First-principles data

Hf5Fe2Cu in P4/mmm, tetragonal
functional: r2SCAN meta-GGA
remark: the magnetic order is undecided
largest atomic moment: 1.43 μB
magnetisation: 0.15 T
size of the spin polarisation at Fermi level: 8 %
lead of parallel spins over the best other order: 0.0 meV per magnetic atom